DFT results

At the HSE06 on r2SCAN geometries level, Cr_i at the core of the undissociated 60° dislocation in Si (silicon) (Fd-3m) (Burgers vector 1/2⟨110⟩, line along ⟨110⟩, glide plane (111), core structure: glide set, with a 5/7 ring and its core atoms paired along the line, one defect per 15.4 Å of line) (remark: the same calculation in r2SCAN missed its lab check) shows an Eb to the dislocation (q = +1, Eb > 0 attractive) of 0.66 eV.

According to DFT (PBEsol), interstitial B at the ⟨100⟩ edge dislocation in W (Im-3m) (Burgers vector ⟨100⟩, line along ⟨011⟩, glide plane (011), one defect per 8.9 Å of line) (remark: the same calculation in r2SCAN missed its lab check) has a defect–dislocation interaction energy, with attraction counted as positive of 3.90 eV.

At the DFT (PBEsol) level, Ru-site Mn at an ⟨a⟩ edge dislocation of the prismatic slip system in Ru (ruthenium) (P6_3/mmc) (dislocation with 1/3⟨11-20⟩ Burgers vector on the (1-100) slip plane, line sense along [0001], supercell length 8.5 Å per defect along the line) (remark: the same calculation in r2SCAN missed its lab check in other metals) shows a defect–dislocation interaction energy, with attraction counted as positive of 0.55 eV.

According to DFT (PBEsol), substitutional Mg on the Al site at the 1/2⟨110⟩ 60° dislocation in Al (aluminum) (Fm-3m) (1/2⟨110⟩(111) slip system, dislocation line along ⟨110⟩, one defect every 8.5 Å along the dislocation) (remark: the same calculation in r2SCAN missed its lab check) has a defect–dislocation interaction energy, with attraction counted as positive of 0.18 eV.

According to DFT (PBEsol), interstitial N at the 1/2⟨110⟩ edge dislocation in Cu (Fm-3m) (Burgers vector 1/2⟨110⟩, line along ⟨112⟩, glide plane (111), one defect per 8.7 Å of line) (remark: the same calculation in r2SCAN missed its lab check) has a defect–dislocation interaction energy, with attraction counted as positive of 0.44 eV.

At the dielectric-dependent r2SCAN hybrid on r2SCAN geometries level, Ga_As at the Ga core of the 30° Shockley partial dislocation in GaAs (gallium arsenide) (F-43m) (Burgers vector 1/6⟨112⟩, line along ⟨110⟩, glide plane (111), core structure: glide set, with its core atoms paired along the line, one defect per 16.0 Å of line) (remark: the same calculation in r2SCAN missed its lab check in Si) shows a segregation energy from the bulk (charge state -1) to the dislocation core (charge state 0), Fermi level at mid-gap, sign chosen so that positive means attraction of 0.76 eV.

According to HSE06 on r2SCAN geometries, interstitial H atom at an edge-type threading dislocation (a-type) in SiC (silicon carbide) (P6_3mc) (polytype 4H, 1/3⟨11-20⟩(1-100) slip system, ξ = [0001], minimum-energy core among those found, linear defect density of 1 per 10.1 Å) (remark: the same calculation in r2SCAN missed its lab check in Si; may not be converged with the cell's size; a better reconstructed core would probably bind less) has a segregation energy from the bulk (charge state +1) to the dislocation core (charge state -1), Fermi level at mid-gap, sign chosen so that positive means attraction of 3.67 eV, an Eb to the dislocation (q = +1, Eb > 0 attractive) of 3.29 eV and an Eb to the dislocation (q = -1, Eb > 0 attractive) of 4.08 eV.

At the dielectric-dependent r2SCAN hybrid on r2SCAN geometries level, substitutional O on the N site at a mixed-type threading dislocation with b = a + c in GaN (gallium nitride) (P6_3mc) (1/3⟨11-23⟩ dislocation on (1-100), line parallel to [0001], energetically preferred core among those found, defect–defect distance along the line 10.4 Å) (remark: the same calculation in r2SCAN missed its lab check in Si; may not be converged with the cell's size) shows an Eb to the dislocation (q = +1, Eb > 0 attractive) of 1.40 eV.

At the DFT (PBEsol) level, He on an interstitial site at the 90° (edge) 1/2⟨110⟩ dislocation in Ir (iridium) (Fm-3m) (1/2⟨110⟩(111) slip system, dislocation line along ⟨112⟩, one defect every 9.4 Å along the dislocation) (remark: the same calculation in r2SCAN missed its lab check in other metals) shows a defect–dislocation interaction energy, with attraction counted as positive of 3.08 eV.

At the HSE06 on r2SCAN geometries level, interstitial Co at the Lomer edge dislocation in Ge (Fd-3m) (Burgers vector 1/2⟨110⟩, line along ⟨110⟩, glide plane (001), core structure: 5/7 ring, one defect per 16.1 Å of line) (remark: the same calculation in r2SCAN missed its lab check in Si; an electronic state is unsure; the crystal between the cell's cores is strongly sheared) shows a defect–dislocation binding energy at EF = EV + 0.05 eV, positive for attraction of 0.11 eV and a defect–dislocation binding energy at EF = EV + 0.14 eV, positive for attraction of 0.11 eV.

According to RPBE on PBEsol geometries, Mn solute substituting for Mo at the edge dislocation with Burgers vector 1/2⟨111⟩ in Mo (molybdenum) (Im-3m) (1/2⟨111⟩(110) slip system, dislocation line along ⟨112⟩, one defect every 7.7 Å along the dislocation) (remark: the same calculation in r2SCAN missed its lab check in other metals) has a defect–dislocation interaction energy, with attraction counted as positive of 0.80 eV.